{"formula": "BaCaMnTe3", "sg": "Cmcm", "case": "neutral Mn-on-Te antisite (6-fold site), 36-atom cell, from the pure elements", "xc": "r2SCAN", "remark": "not the ground state", "formation enthalpy [eV]": 5.74}